formula, theory, energy-gap Stark shift [meV], capacitive equivalent oxide thickness (CET) [nm]
Br/Si3/H slab under 3% tensile strain at a hole density of 2.4×10¹³ cm⁻², "VASP (PBE, rigid bands)", 38, 1.47